Calculated properties

Calculations on CoRu₇ in No. 187 (spin-paired calculation) with r2SCAN yield a shear modulus of 181 GPa and a Young's modulus of 459 GPa.
With r2SCAN, we obtain for Mg₆Ni in No. 2 an energy of formation of 0.0 eV/atom.
With HSE06, we obtain for Ba₈CuMo₃O₂₄Y₄ in No. 87 an energy of formation of -2.8 eV/atom.
Calculations on ordered Cd₀.₅Zn₀.₅Te in No. 115 with HSE06+D3 yield a calculated least direct gap of 1.94 eV, a calculated band gap with spin-orbit coupling of 1.63 eV, a density of 5.91 g/cm³ and an energy above competing phases of 11 meV/atom.